Compound, Symmetry, System, Method, Result
aluminum antimonide, F-43m, "Zn_Al at the Al core of the 30° Shockley partial dislocation, Burgers vector 1/6⟨112⟩, line along ⟨110⟩, glide plane (111), core structure: glide set, with its core atoms paired along the line, one defect per 17.5 Å of line", r2SCAN, "d_min(Zn–X) in bulk, X = any neighboring atom, charge state -1 2.64 angstrom; Lowdin charge of Zn, bulk defect in charge state -1 1.17 e"
aluminum, Fm-3m, "substitutional Zn on the Al site at the 1/2⟨110⟩ 60° dislocation, dislocation with b = 1/2⟨110⟩ lying along ⟨110⟩ in the (111) slip plane, defect–image distance 8.5 Å along the line", PBEsol, "nearest-neighbor distance of Zn at the dislocation core 2.66 angstrom; Löwdin Q(Zn), core site 1.24 e; separation between the most favourable binding site and the centre of the dislocation core 2.8 angstrom; excess Voronoi volume of its most stable site in the clean dislocation core -2.3 %"